PdPt2Sn4 [R-3m]
functional: DFT (r2SCAN)
real dielectric function ε1(633 nm): -4.8
absorptive part ε2 of the complex permittivity for 633 nm light: 17

CuPdLa2Si2 [P-6m2]
functional: DFT (r2SCAN)
real dielectric function ε1(633 nm): -3.9
absorptive part ε2 of the complex permittivity for 633 nm light: 8.6

Al4IrYSi2 [P4/mmm]
functional: DFT (r2SCAN)
real dielectric function ε1(633 nm): -0.51
absorptive part ε2 of the complex permittivity for 633 nm light: 25

ThSb2 [P4/nmm]
functional: r²SCAN+rVV10
real dielectric function ε1(633 nm): 8.9
absorptive part ε2 of the complex permittivity for 633 nm light: 12

Ca5MgNi4 [C2/m]
functional: DFT (r2SCAN)
real dielectric function ε1(633 nm): -4.3
absorptive part ε2 of the complex permittivity for 633 nm light: 12

Pt4Ni3Nb2 [C2/m]
functional: DFT (r2SCAN)
real dielectric function ε1(633 nm): 8.6
absorptive part ε2 of the complex permittivity for 633 nm light: 32

IrNbTa2 [P42/mmc]
functional: DFT (r2SCAN)
real dielectric function ε1(633 nm): 3.5
absorptive part ε2 of the complex permittivity for 633 nm light: 38

IrNbGe [Pnma]
functional: DFT (r2SCAN)
real dielectric function ε1(633 nm): 8.4
absorptive part ε2 of the complex permittivity for 633 nm light: 27

AlMn4Zr [F-43m]
functional: DFT (r2SCAN)
real dielectric function ε1(633 nm): -6.8
absorptive part ε2 of the complex permittivity for 633 nm light: 29

Zr3SnB [Cmcm]
functional: DFT (r2SCAN)
real dielectric function ε1(633 nm): 5.0
absorptive part ε2 of the complex permittivity for 633 nm light: 17

IrRhLa2B2N2 [P-4m2]
functional: DFT (r2SCAN)
real dielectric function ε1(633 nm): 10
absorptive part ε2 of the complex permittivity for 633 nm light: 13

Au3Pt3Mg2 [Pmmm]
functional: DFT (r2SCAN)
real dielectric function ε1(633 nm): -4.6
absorptive part ε2 of the complex permittivity for 633 nm light: 25

Bi8Au2Rh [C2/m]
functional: r²SCAN+rVV10
real dielectric function ε1(633 nm): -5.9
absorptive part ε2 of the complex permittivity for 633 nm light: 27

Mo5Nb3 [Im-3m]
functional: DFT (r2SCAN)
real dielectric function ε1(633 nm): -2.2
absorptive part ε2 of the complex permittivity for 633 nm light: 25

Al4ScY3 [P4/mmm]
functional: DFT (r2SCAN)
real dielectric function ε1(633 nm): -0.89
absorptive part ε2 of the complex permittivity for 633 nm light: 32

OsZrSi [Pnma]
functional: DFT (r2SCAN)
real dielectric function ε1(633 nm): 13
absorptive part ε2 of the complex permittivity for 633 nm light: 20

Cr4Mn5Al [P4/mmm]
functional: DFT (r2SCAN)
real dielectric function ε1(633 nm): 4.9
absorptive part ε2 of the complex permittivity for 633 nm light: 13

Al4CaBa [P-3m1]
functional: DFT (r2SCAN)
real dielectric function ε1(633 nm): -6.9
absorptive part ε2 of the complex permittivity for 633 nm light: 17

Zn2Ag [C2/m]
functional: DFT (r2SCAN)
real dielectric function ε1(633 nm): -10
absorptive part ε2 of the complex permittivity for 633 nm light: 17

SnNb4C2P [P-6m2]
functional: DFT (r2SCAN)
real dielectric function ε1(633 nm): 1.5
absorptive part ε2 of the complex permittivity for 633 nm light: 18

ZrCrAs [P-62m]
functional: DFT (r2SCAN)
real dielectric function ε1(633 nm): 9.3
absorptive part ε2 of the complex permittivity for 633 nm light: 22

La2NiRh2 [Cmce]
functional: DFT (r2SCAN)
real dielectric function ε1(633 nm): 4.0
absorptive part ε2 of the complex permittivity for 633 nm light: 25

Ga3Fe3Mn2 [Pmmm]
functional: DFT (r2SCAN)
real dielectric function ε1(633 nm): -0.66
absorptive part ε2 of the complex permittivity for 633 nm light: 20

ScZr3 [Pmm2]
functional: DFT (r2SCAN)
real dielectric function ε1(633 nm): 0.36
absorptive part ε2 of the complex permittivity for 633 nm light: 27

Mo3Cs2As3 [P-6m2]
functional: r²SCAN+rVV10
real dielectric function ε1(633 nm): 18
absorptive part ε2 of the complex permittivity for 633 nm light: 10

Au12AgPd3 [P4/mmm]
functional: DFT (r2SCAN)
real dielectric function ε1(633 nm): -7.0
absorptive part ε2 of the complex permittivity for 633 nm light: 12

SnInPd6Ba2 [C2/m]
functional: DFT (r2SCAN)
real dielectric function ε1(633 nm): 2.4
absorptive part ε2 of the complex permittivity for 633 nm light: 19

YPd2In3 [Immm]
functional: DFT (r2SCAN)
real dielectric function ε1(633 nm): -9.9
absorptive part ε2 of the complex permittivity for 633 nm light: 22

Sn4Ga2Ba3 [C2/m]
functional: DFT (r2SCAN)
real dielectric function ε1(633 nm): 8.9
absorptive part ε2 of the complex permittivity for 633 nm light: 16

ZnPtMg [P-62m]
functional: DFT (r2SCAN)
real dielectric function ε1(633 nm): -18
absorptive part ε2 of the complex permittivity for 633 nm light: 15

CuBaF6 [R-3m]
functional: DFT (r2SCAN)
real dielectric function ε1(633 nm): 3.2
absorptive part ε2 of the complex permittivity for 633 nm light: 1.0

DyAsS [Pnma]
functional: DFT (r2SCAN)
real dielectric function ε1(633 nm): 0.16
absorptive part ε2 of the complex permittivity for 633 nm light: 17